Li2NaTaSe2S2 (space group Fmm2); LDA; m_h* (harmonic average over directions) 1.148 m_0
MgZn2SeTe2 (space group P3m1); r²SCAN; m_h* (harmonic average over directions) 0.326 m_0; modulus of rigidity (Hill average) 21.00 GPa; Young's modulus (Voigt–Reuss–Hill average) 54.99 GPa; elastic stiffness coefficient c11 78.93 GPa; elastic stiffness coefficient c12 32.26 GPa
PbMgS2 (space group P3m1); AM05; m_h* (harmonic average over directions) 0.650 m_0
SiGe5 (space group P21/m, no. 11); PBEsol (remark: doubtful: the gap is so narrow that the bands may be inverted); m_h* (harmonic average over directions) 0.065 m_0
BaSrLaBiO6 (space group Cm); r²SCAN (remark: doubtful); m_h* (harmonic average over directions) 1.259 m_0
LuVPO (space group Pmma, no. 51); r2SCAN+D3(BJ); m_h* (harmonic average over directions) 1.317 m_0; maximum local spin moment 2.029 Bohr magnetons
Pb4SnSe3Te2 (space group I4mm, no. 107); r²SCAN; m_h* (harmonic average over directions) 0.192 m_0
SrBi2TiO6 (space group R3); r²SCAN; m_h* (harmonic average over directions) 2.858 m_0
HfZr2Se6 (space group P-31c, no. 163); HLE17; m_h* (harmonic average over directions) 0.644 m_0
GeSi11 (space group P31m, no. 157); r²SCAN; m_h* (harmonic average over directions) 0.252 m_0
Mo3Se2S2Te2 (space group Cm, no. 8), at 3 GPa; rVV10; m_h* (harmonic average over directions) 0.889 m_0
Mg4WTe3O16 (space group C2, no. 5); r²SCAN (remark: doubtful); m_h* (harmonic average over directions) 8.104 m_0